DFT results

r2SCAN+rVV10 run on bare (110) face of tungsten, reaction [C2H5O]* + HfCp2Me2 → Me* + [C2H5O]Hf(C5H5)2Me (HfCp2Me2 = bis(cyclopentadienyl)dimethylhafnium) at a full inhibitor layer of ethanol (bound by EtOH → C2H5O* + ½ H2; 6.7 per nm²), 1.48 nm² periodic slab model (remark: an inhibitor lifts off the surface, over an unknown barrier; includes a rearrangement of the surface) finished: partial charge of the reacting W atom at the transition state from Bader analysis = 0.09 e, partial charge of the reacting O atom at the transition state from Bader analysis = -1.25 e, partial charge of the reacting Hf atom at the transition state from Bader analysis = 2.28 e, partial charge of the reacting C atom at the transition state from Bader analysis = -0.40 e